First-principles data

MnCrRhCo in P4/nmm, #129, (1+1) SL; RPBE; magnetic moment: 1.76 μ_B/atom
Cr2S2Se, 2D sheet, 2L, θ = 180°, S atop Cr; PBE+D3(BJ); magnetic moment: 0.89 μ_B/atom
AlZnFe2Co4 in P4/mmm, #123, (2+2) SL; DFT (PBEsol); magnetic moment: 1.19 μ_B/atom
CoO2, 2D sheet, parallel bilayer, O-on-Co stacking; DFT-LDA; magnetic moment: 0.27 μ_B/atom
TaCo3 in I4/mmm, #139; DFT (PBEsol); magnetic moment: 0.50 μ_B/atom
VCrS4 in I-4, #82, (1+1) SL; TPSS; magnetic moment: 0.50 μ_B/atom
MnCdSn2N2P2 in P3m1, #156, (2+2) SL; DFT (PBEsol); magnetic moment: 0.30 μ_B/atom
Li2FeO2 in P-3m1; r2SCAN+rVV10; magnetic moment: 0.80 μ_B/atom
VGeO4 in P-421m, 2 + 2 superlattice; DFT (PBEsol); magnetic moment: 0.17 μ_B/atom
Mg2ZnCuO4 in P-6m2, #187, (1+1) SL; PW91; magnetic moment: 0.12 μ_B/atom
Mn2CoNiSi2 in P-3m1, #164, (2+2) SL; DFT-LDA; magnetic moment: 0.70 μ_B/atom
Fe2PtPd in Pmmm, #47; revPBE; magnetic moment: 1.63 μ_B/atom